DFT results

| formula | symmetry | case | theory | result |
|---|---|---|---|---|
| zinc-blende GeSi | F-43m | interstitial Au | r2SCAN | distance from the Au atom to its nearest neighbour, Si (charge +1) 2.43 Å |
| diamond cubic silicon | Fd$\bar{3}$m | Au interstitial defect | HSE06 | distance from the Au atom to its nearest neighbour, Si (charge +1) 2.42 Å; distance from the Au atom to its nearest neighbour, Si (charge 0) 2.42 Å |